First-principles data

compound; space group; system; functional; remark; result
gas-phase dissociative ionization e⁻ + InH(OiPr) → In(OiPr) + H⁺ + 2 e⁻; -; -; r2SCAN-D4//ωB97X-D3(BJ); not checked against measurements; thermochemical onset at 0 K 14.64 eV
amorphous phase of InGaZnO4 (3 K/ps quench); -; "In atom (bonded to 5 O; 3.69 Å from the defect) at interstitial H (charge +1; as a hydroxyl; nearest metals Zn at 2.5 Å, Zn at 2.6 Å, In at 2.7 Å, Zn at 2.9 Å and Zn at 3.0 Å)"; HSE06 on r2SCAN geometries; "such values missed their lab check, which had only other elements; a learned potential made the glass"; ¹¹⁵In NQCC (C_Q) 241 MHz
SiH2I adsorbed on Co/Si-terminated CoSi(100); -; -; rev-vdW-DF2; -; "shortest Si-Co distance (adsorbate Si, surface Co) 2.24 Å; shortest bond from adsorbate Si to surface Si 2.62 Å; shortest H-Co distance (adsorbate H, surface Co) 1.59 Å; shortest I-Co distance (adsorbate I, surface Co) 2.63 Å; shortest I-Si distance (adsorbate I, surface Si) 3.09 Å; length of the longest Si-H bond within the adsorbed species 1.74 Å"
H2* + Cl* → HCl* + H* over Ru(0001) at an Cl precoverage of 6.9 per nm²; -; supercell area of 1.02 nm²; optB88-vdW//rev-vdW-DF2; "not checked against measurements; an adsorbed state may be short-lived"; energy change of the surface reaction, each species adsorbed on its own 0.25 eV
gas-phase reaction SbH2(nPr) → SbH2 + nPr; -; -; CCSD(T)//PBE0-D3(BJ); -; bond dissociation enthalpy, ΔH_298 230.2 kJ mol⁻¹
gaseous Cu(PMe3)⁺; -; singlet, cation of: (trimethylphosphine)copper; ωB97X-D3(BJ); -; "net Hirshfeld charge on the Cu atom 0.51 e; Hirshfeld charge on the trimethylphosphine ligand 0.49 e"
OH-covered amorphous SiO2 (4.1 nm⁻²); -; etch step (*O)2SiF(OH) + HF(g) → (*O)SiF2(OH) + *OH (HF breaking the Si-O back bond), Si site with initial d(Si–F) = 1.59 Å and d(Si–O) = 1.59, 1.61, 1.63 Å, 1.45 nm² supercell; ωB97M-V//r2SCAN+rVV10; "not checked against measurements; one patch of a glass that a learned potential made; one site of one small amorphous model; the reference surface relaxed to a lower form; the surface is metastable, as it has a lower form"; "E_ads before reaction (negative = bound) -0.72 eV; energy of the product relative to the separated reactants -0.38 eV; reaction energy from the separated reactants to the product, at the best site found -0.69 eV"
V_O defect in the interface region of Si4O5N2 on Si(001); -; 0.6 Å from interface 1 in a-Si4O5N2, coordinated by 2 Si; HSE; one site in one model; "total spin magnetic moment (q = -2) 0.00 μ_B; smallest Si-Si interatomic distance across the vacant site (charge state -2) 4.18 Å"
hydroxylated monoclinic HfO2(-111), with 2.3 terminal OH and 2.3 bridging OH per nm²; -; "Hf atom (in C6H18HfN3O3; bonded to 3 N and O, and to 2 O of the surface) of the adsorbed product of the step O-Hf(NMe2)3* + O3 → O-Hf(NMe2)2(NMeCH2-OOOH)* (earlier: Hf(NMe2)4 binds at O-H and loses NMe2 as HNMe2), coverage 0.76 per nm²"; r2SCAN ΔSCF on r2SCAN+rVV10 geometries; "its lab check passed, but had no case like this; the product may have lower forms; less sure for a transition metal in a compound"; "hafnium 4f7/2 core-electron binding energy shift (ΔCEBE) from the same level in the substrate -0.71 eV; Hf 4f7/2 XPS shift due to initial-state effects, measured from the substrate's own peak -0.73 eV; relaxation contribution to the Hf 4f7/2 chemical shift with respect to the substrate peak 0.02 eV"
polar orthorhombic Hf0.5Zr0.5O2 with Ti substituting for 6.25% of the cations; -; one Hf15Zr15Ti2O64 quasi-random supercell as a single-domain (001) film, equibiaxial strain of -3%, Voigt axes set with 1 on the long axis and 3 on the polarization vector counted from the fluorite structure; GGA-PBEsol; not checked against measurements; "elastic modulus C11 470 GPa; elastic modulus C22 388 GPa; elastic modulus C33 415 GPa; elastic modulus C23 161 GPa; elastic modulus C13 148 GPa; elastic modulus C12 216 GPa"
interstitial O in a stack of amorphous SiO2 sandwiched between Ru(0001) electrodes, with an excess of 1.1 O per nm²; -; 1.1 Å from the outermost electrode layer at interface 2, areal density 10.5×10¹³ cm⁻²; LAK; "one site in one model; only its sign was checked against measurements"; electron barrier shift (positive for an increase in effective work function) 0.09 eV
cleavage of the C2F4–H bond in gas-phase CHF2CF2; -; parent molecule: 1,1,2,2-tetrafluoroethyl radical; ωB97M-V//ωB97X-D3(BJ); not checked against measurements; bond strength (BDE, 0 K) 2.08 eV
a 3-atom Mn cluster on bare cubic TaN(100), distorted; -; unreacted with the surface; GGA-PBEsol; "the same calculation in r2SCAN+rVV10 missed its lab check; a much lower form may have been missed; rests on an intact structure that is metastable against reacting with the surface; a soft, vacancy-free slab, unlike the real crystal"; energy of the heaped or upright form less the flat-lying form 2.24 eV
surface reaction MoOCl3(ads) → MoCl3(ads) + O(ads) on the Mo/N-terminated (001) plane of β-Mo2N; -; -; harmonic transition-state theory on RPBE//rev-vdW-DF2; it probably has a faster way to split; "log₁₀ of the forward rate constant kf (s⁻¹) at 200 °C -3.1; log₁₀ of the forward rate constant kf (s⁻¹) at 300 °C -0.1; log₁₀ of the forward rate constant kf (s⁻¹) at 400 °C 2.0; common logarithm of the rate constant of the back reaction in s⁻¹ per site, at 300 °C and unit coverages 8.0; log10 of the reactive sticking coefficient at 300 °C 0.0"
Si; Fd-3m, cubic; compressive loading in the [100] direction, uniaxial stress state; r²SCAN; -; "ΔV/V0 at a compressive strain of 24% -9.4 %; ΔV/V0 at a compressive strain of 26% -10.3 %"
normal O site near the interface of an amorphous HfO2 film on amorphous In2O3; -; 0.6 Å into the amorphous In2O3 from interface 1, total charge +1, reaction: O-H → H on another O, sought towards the channel's middle; HISS; "one path at one site in one model; not checked against measurements"; "barrier for the forward reaction 0.48 eV; barrier height for the reverse reaction 0.64 eV; reaction energy, ΔE -0.16 eV"
aqueous equilibrium [La(H2O)9]³⁺ + Cl⁻ ⇌ [LaCl(H2O)7]²⁺ + 2 H2O; -; -; r2SCAN-D4/SMD//B3LYP-D4 with 12 explicit outer waters; "the same calculation in ωB97M-V/SMD missed its lab check; the method's mean absolute error on like measurements is 1.9 log units; a species may have a lower form"; log10 of the complex formation constant at 25 °C -3.0
freestanding (001)-oriented rutile SnO2 (P42/mnm) film 3 cation layers thick; -; adsorbate-free; r2SCAN on r2SCAN+rVV10 geometries; not checked against measurements; "surface energy γ (mean of both faces) 2.30 J/m²; ΔE vs. bulk rutile (P42/mnm) 2159.2 meV per cation; absolute vacuum-level difference between the two surfaces 0.00 eV"
TiSi2; Fddd; S on Si's site, with a the shortest axis and c the longest; LAK + defect scattering theory; not checked against measurements; average residual resistivity per at.% over crystal directions, dilute limit 5.31 μΩ cm per at.%
NH2/NH-terminated a-Si3N4 (4.3 NH2 nm⁻², 4.3 NH nm⁻²); -; "C atom (bonded to H, 2 C and Zr; one of 5 alike) of intact adsorbed ZrCp(NMe2)3, areal coverage of 0.86 per square nanometer"; r2SCAN on r2SCAN+rVV10 geometries; "one small patch, and a learned potential made the glass; the surface is metastable, as it has a lower form; partly dissociated, with a bond stretched by over 18%; a bond of the surface opens"; "ground-state partial charge on C from Bader analysis -0.20 e; Bader charge on C in the core-hole state, including the charge of the hole -1.26 e; screening electrons gained by the adsorbate with the core hole (Bader count, which overstates charge transfer) 0.11; range (max − min) of C 1s shifts over like atoms in the initial-state approximation 0.22 eV"
clean TiN(100) surface; -; "H2O adsorbed on a full inhibitor layer of butanethiol (bound by BuSH → C4H9S* + ½ H2; 5.6 per nm²), surface cell area 1.78 nm²"; r2SCAN+rVV10; includes a rearrangement of the surface; "Δμz of the cell on adsorption, with z along the outward normal and positive meaning positive end outward 0.02 e Å; ΔWF upon adsorption -0.04 eV; ΔE_ZPE of adsorption 0.07 eV; harmonic adsorption entropy at 250 °C and 1 bar -165 J/(mol K)"
dissociative electron attachment to gas-phase GeCl2(OH)2 yielding GeCl(OH)2⁻ + Cl; -; -; CCSD(T)//ωB97X-D3(BJ); not checked against measurements; thermochemical onset at 0 K 0.95 eV
wurtzite-structure ZnO with 75% of its cation sites occupied by Mg; -; zero stress, one Mg36Zn12O48 special quasirandom structure (SQS), single-domain; r2SCAN+rVV10; not checked against measurements; "elastic modulus C11 205 GPa; elastic modulus C12 113 GPa; elastic modulus C13 103 GPa; elastic modulus C33 154 GPa; elastic modulus C44 54 GPa"
bare wurtzite ZnO(10-10); -; ordered monolayer of the thiol C4H10S (R-SH → RS* + H*, R = butyl, H* on a surface anion), molecules packed at 2.98 per nm², 1 to a cell; rev-vdW-DF2; "this kind of calculation missed its lab check; such changes were mostly too negative"; ΔΦ (vacuum level shift, no band bending) -1.52 eV